{"formula": "C10H16N2O8Pd", "sg": "P1", "xc": "r2SCANh", "theoretical band gap [eV]": 3.82}